DFT results

r2SCAN run on YAu2Zn4 (P42/mnm, no. 136) finished: imaginary part of the dielectric constant due to interband transitions at 0.5 eV = 86, imaginary part of the dielectric constant due to interband transitions at 0.75 eV = 66, imaginary part of the dielectric constant due to interband transitions at 1 eV = 48, imaginary part of the dielectric constant due to interband transitions at 1.25 eV = 31, imaginary part of the dielectric constant due to interband transitions at 1.5 eV = 29, imaginary part of the dielectric constant due to interband transitions at 2 eV = 21
r2SCAN run on Mo4GaAlC2 (P-6m2, no. 187) finished: imaginary part of the dielectric constant due to interband transitions at 3 eV = 20, imaginary part of the dielectric constant due to interband transitions at 5 eV = 8.3
r2SCAN+rVV10 run on Ag2TeSe2 (C2/m) finished: imaginary part of the dielectric constant due to interband transitions at 3 eV = 10, imaginary part of the dielectric constant due to interband transitions at 5 eV = 6.7
r2SCAN+rVV10 run on CsCl-type europium telluride finished: imaginary part of the dielectric constant due to interband transitions at 3 eV = 4.4, imaginary part of the dielectric constant due to interband transitions at 5 eV = 12
r2SCAN run on Sr2ZnGa (P21/m, no. 11) finished: imaginary part of the dielectric constant due to interband transitions at 0.5 eV = 64, imaginary part of the dielectric constant due to interband transitions at 0.75 eV = 37, imaginary part of the dielectric constant due to interband transitions at 1 eV = 22, imaginary part of the dielectric constant due to interband transitions at 1.25 eV = 22, imaginary part of the dielectric constant due to interband transitions at 1.5 eV = 17, imaginary part of the dielectric constant due to interband transitions at 2 eV = 9.5
r2SCAN run on CaMg3Ag2 (P6/mmm) finished: imaginary part of the dielectric constant due to interband transitions at 0.5 eV = 96, imaginary part of the dielectric constant due to interband transitions at 0.75 eV = 57, imaginary part of the dielectric constant due to interband transitions at 1 eV = 24, imaginary part of the dielectric constant due to interband transitions at 1.25 eV = 13, imaginary part of the dielectric constant due to interband transitions at 1.5 eV = 9.7, imaginary part of the dielectric constant due to interband transitions at 2 eV = 8.6
r2SCAN run on Mg5Ag4Al (P4/mmm, no. 123) finished: imaginary part of the dielectric constant due to interband transitions at 0.5 eV = 62, imaginary part of the dielectric constant due to interband transitions at 0.75 eV = 33, imaginary part of the dielectric constant due to interband transitions at 1 eV = 25, imaginary part of the dielectric constant due to interband transitions at 1.25 eV = 39, imaginary part of the dielectric constant due to interband transitions at 1.5 eV = 33, imaginary part of the dielectric constant due to interband transitions at 2 eV = 17
r2SCAN run on SrAg3In (Imma, no. 74) finished: imaginary part of the dielectric constant due to interband transitions at 3 eV = 4.4, imaginary part of the dielectric constant due to interband transitions at 5 eV = 3.6
r2SCAN run on Y7In3C2 (Cmmm, no. 65) finished: imaginary part of the dielectric constant due to interband transitions at 0.5 eV = 16, imaginary part of the dielectric constant due to interband transitions at 0.75 eV = 14, imaginary part of the dielectric constant due to interband transitions at 1 eV = 16, imaginary part of the dielectric constant due to interband transitions at 1.25 eV = 18, imaginary part of the dielectric constant due to interband transitions at 1.5 eV = 19, imaginary part of the dielectric constant due to interband transitions at 2 eV = 21
r2SCAN run on Cr2NiRh (P4/mmm, no. 123) finished: imaginary part of the dielectric constant due to interband transitions at 3 eV = 24, imaginary part of the dielectric constant due to interband transitions at 5 eV = 6.3
r2SCAN run on Au2Zn2Al (Pmmn, no. 59) finished: imaginary part of the dielectric constant due to interband transitions at 0.5 eV = 72, imaginary part of the dielectric constant due to interband transitions at 0.75 eV = 50, imaginary part of the dielectric constant due to interband transitions at 1 eV = 40, imaginary part of the dielectric constant due to interband transitions at 1.25 eV = 22, imaginary part of the dielectric constant due to interband transitions at 1.5 eV = 13, imaginary part of the dielectric constant due to interband transitions at 2 eV = 8.6
r2SCAN run on Zr3NiP2 (Pnma, no. 62) finished: imaginary part of the dielectric constant due to interband transitions at 0.5 eV = 50, imaginary part of the dielectric constant due to interband transitions at 0.75 eV = 32, imaginary part of the dielectric constant due to interband transitions at 1 eV = 29, imaginary part of the dielectric constant due to interband transitions at 1.25 eV = 25, imaginary part of the dielectric constant due to interband transitions at 1.5 eV = 23, imaginary part of the dielectric constant due to interband transitions at 2 eV = 18
r2SCAN run on Ti5NbRh4 (P4/mmm, no. 123) finished: imaginary part of the dielectric constant due to interband transitions at 0.5 eV = 91, imaginary part of the dielectric constant due to interband transitions at 0.75 eV = 55, imaginary part of the dielectric constant due to interband transitions at 1 eV = 44, imaginary part of the dielectric constant due to interband transitions at 1.25 eV = 33, imaginary part of the dielectric constant due to interband transitions at 1.5 eV = 24, imaginary part of the dielectric constant due to interband transitions at 2 eV = 17
r2SCAN run on Ti5Mn4Au (P4/mmm, no. 123) finished: imaginary part of the dielectric constant due to interband transitions at 3 eV = 22, imaginary part of the dielectric constant due to interband transitions at 5 eV = 9.3
r2SCAN run on Sc3ZrB8 (P6/mmm, no. 191) finished: imaginary part of the dielectric constant due to interband transitions at 0.5 eV = 29, imaginary part of the dielectric constant due to interband transitions at 0.75 eV = 34, imaginary part of the dielectric constant due to interband transitions at 1 eV = 14, imaginary part of the dielectric constant due to interband transitions at 1.25 eV = 6.7, imaginary part of the dielectric constant due to interband transitions at 1.5 eV = 3.4, imaginary part of the dielectric constant due to interband transitions at 2 eV = 8.2
r2SCAN+rVV10 run on Mg2RhBi2 (I41/amd, no. 141) finished: imaginary part of the dielectric constant due to interband transitions at 3 eV = 10, imaginary part of the dielectric constant due to interband transitions at 5 eV = 7.3
r2SCAN run on Hf4Ni2SbP (Pm) finished: imaginary part of the dielectric constant due to interband transitions at 3 eV = 13, imaginary part of the dielectric constant due to interband transitions at 5 eV = 11
r2SCAN run on Cu7Ag3 (P4/mmm, no. 123) finished: imaginary part of the dielectric constant due to interband transitions at 0.5 eV = 22, imaginary part of the dielectric constant due to interband transitions at 0.75 eV = 12, imaginary part of the dielectric constant due to interband transitions at 1 eV = 8.3, imaginary part of the dielectric constant due to interband transitions at 1.25 eV = 3.6, imaginary part of the dielectric constant due to interband transitions at 1.5 eV = 2.6, imaginary part of the dielectric constant due to interband transitions at 2 eV = 5.3
r2SCAN run on ScTaC (Pmmn) finished: imaginary part of the dielectric constant due to interband transitions at 3 eV = 9.4, imaginary part of the dielectric constant due to interband transitions at 5 eV = 9.5
r2SCAN run on AsTeO5 (C2/c, no. 15) finished: imaginary part of the dielectric constant due to interband transitions at 3 eV = 0.95, imaginary part of the dielectric constant due to interband transitions at 5 eV = 1.9
r2SCAN+rVV10 run on Y6Bi2TeSe3 (C2/m, no. 12) finished: imaginary part of the dielectric constant due to interband transitions at 0.5 eV = 35, imaginary part of the dielectric constant due to interband transitions at 0.75 eV = 16, imaginary part of the dielectric constant due to interband transitions at 1 eV = 9.0, imaginary part of the dielectric constant due to interband transitions at 1.25 eV = 16, imaginary part of the dielectric constant due to interband transitions at 1.5 eV = 8.9, imaginary part of the dielectric constant due to interband transitions at 2 eV = 6.6
r2SCAN run on Y3RhIr2Zn2Sn (Amm2, no. 38) finished: imaginary part of the dielectric constant due to interband transitions at 0.5 eV = 94, imaginary part of the dielectric constant due to interband transitions at 0.75 eV = 62, imaginary part of the dielectric constant due to interband transitions at 1 eV = 36, imaginary part of the dielectric constant due to interband transitions at 1.25 eV = 29, imaginary part of the dielectric constant due to interband transitions at 1.5 eV = 28, imaginary part of the dielectric constant due to interband transitions at 2 eV = 16
r2SCAN run on MgPdAu4 (C2/m) finished: imaginary part of the dielectric constant due to interband transitions at 3 eV = 9.4, imaginary part of the dielectric constant due to interband transitions at 5 eV = 5.0
r2SCAN run on AgZnSn (C2/m) finished: imaginary part of the dielectric constant due to interband transitions at 0.5 eV = 63, imaginary part of the dielectric constant due to interband transitions at 0.75 eV = 54, imaginary part of the dielectric constant due to interband transitions at 1 eV = 48, imaginary part of the dielectric constant due to interband transitions at 1.25 eV = 41, imaginary part of the dielectric constant due to interband transitions at 1.5 eV = 35, imaginary part of the dielectric constant due to interband transitions at 2 eV = 25
r2SCAN run on Ca6In2O (Fm-3m) finished: imaginary part of the dielectric constant due to interband transitions at 3 eV = 5.2, imaginary part of the dielectric constant due to interband transitions at 5 eV = 6.0
r2SCAN run on Ni5Pt3 (P4/mmm, no. 123) finished: imaginary part of the dielectric constant due to interband transitions at 0.5 eV = 81, imaginary part of the dielectric constant due to interband transitions at 0.75 eV = 43, imaginary part of the dielectric constant due to interband transitions at 1 eV = 38, imaginary part of the dielectric constant due to interband transitions at 1.25 eV = 37, imaginary part of the dielectric constant due to interband transitions at 1.5 eV = 31, imaginary part of the dielectric constant due to interband transitions at 2 eV = 19
r2SCAN run on La2MgNi2 (Immm, no. 71) finished: imaginary part of the dielectric constant due to interband transitions at 0.5 eV = 70, imaginary part of the dielectric constant due to interband transitions at 0.75 eV = 49, imaginary part of the dielectric constant due to interband transitions at 1 eV = 37, imaginary part of the dielectric constant due to interband transitions at 1.25 eV = 29, imaginary part of the dielectric constant due to interband transitions at 1.5 eV = 26, imaginary part of the dielectric constant due to interband transitions at 2 eV = 19
r2SCAN run on type-II clathrate Na3Si17 finished: imaginary part of the dielectric constant due to interband transitions at 3 eV = 10, imaginary part of the dielectric constant due to interband transitions at 5 eV = 15
r2SCAN run on Nb3V (Fm-3m, no. 225) finished: imaginary part of the dielectric constant due to interband transitions at 0.5 eV = 150, imaginary part of the dielectric constant due to interband transitions at 0.75 eV = 98, imaginary part of the dielectric constant due to interband transitions at 1 eV = 56, imaginary part of the dielectric constant due to interband transitions at 1.25 eV = 34, imaginary part of the dielectric constant due to interband transitions at 1.5 eV = 23, imaginary part of the dielectric constant due to interband transitions at 2 eV = 24
r2SCAN run on NiRuIn2 (P4/mmm, no. 123) finished: imaginary part of the dielectric constant due to interband transitions at 0.5 eV = 23, imaginary part of the dielectric constant due to interband transitions at 0.75 eV = 27, imaginary part of the dielectric constant due to interband transitions at 1 eV = 28, imaginary part of the dielectric constant due to interband transitions at 1.25 eV = 26, imaginary part of the dielectric constant due to interband transitions at 1.5 eV = 22, imaginary part of the dielectric constant due to interband transitions at 2 eV = 13
r2SCAN run on SrPt2Sn2 (P4/nmm) finished: imaginary part of the dielectric constant due to interband transitions at 0.5 eV = 43, imaginary part of the dielectric constant due to interband transitions at 0.75 eV = 54, imaginary part of the dielectric constant due to interband transitions at 1 eV = 42, imaginary part of the dielectric constant due to interband transitions at 1.25 eV = 25, imaginary part of the dielectric constant due to interband transitions at 1.5 eV = 20, imaginary part of the dielectric constant due to interband transitions at 2 eV = 13
r2SCAN run on SrYMg2 (P4/mmm, no. 123) finished: imaginary part of the dielectric constant due to interband transitions at 3 eV = 7.7, imaginary part of the dielectric constant due to interband transitions at 5 eV = 3.4